First-principles data

WC gives the (11-20) surface plane of Cd2 Mg1 Se2 Te1 in P3m1 (slab thickness = 8.7 Å) an E_vac − E_VBM of 5.7 eV. HLE16 predicts that the (11-20) surface of KLiPdCl6 in P312 (6.3 Å film) has an E_vac − E_VBM of 9.0 eV. r²SCAN predicts that the (100) surface plane of Ga1 N4 P1 Zn2 in I-4 (slab thickness = 4.5 Å) has an E_vac − E_VBM of 5.6 eV. HSEsol gives the (010) surface plane of vanadium dioxide (VO2) in Cmcm (slab thickness = 10.4 Å) (remark: doubtful: this k-mesh is coarse for a metal) an E_vac − E_VBM of 3.8 eV. SG4 gives the (11-20) surface plane of Mo1 N2 Zn1 in P6_3/mmc (slab thickness = 5.8 Å) an E_vac − E_VBM of 3.8 eV. N12-SX gives the (010) surface plane of Cd1 Cu2 S1 Se3 Si1 in Cm (slab thickness = 11.9 Å) an E_vac − E_VBM of 5.9 eV. HSE gives the (110) surface plane of Cd2 S1 Se1 in I-42d (slab thickness = 6.3 Å) an E_vac − E_VBM of 6.3 eV. r2SCAN+D3(BJ) gives the (010) surface plane of Ga1 In2 P2 Sb1 in Imm2 (slab thickness = 18.8 Å) an E_vac − E_VBM of 4.8 eV. vdW-DF-C09 predicts that the (100) surface plane of Mg1 Pb4 Se5 in C2/m (slab thickness = 12.2 Å) has an E_vac − E_VBM of 4.4 eV. rev-vdW-DF2 gives a freestanding sheet of Hf2 S9 Se1 Sn3 in Cm (1 monolayer) an E_vac − E_VBM of 6.4 eV. HSEsol gives the (010) surface plane of Pb2 S1 Se2 Sn1 in Imm2 (slab thickness = 12.0 Å) an E_vac − E_VBM of 4.7 eV. GGA-PBEsol predicts that the (110) surface plane of Ag2 Ge1 Hg1 S2 Se2 in Fmm2 (slab thickness = 8.6 Å) has an E_vac − E_VBM of 5.7 eV.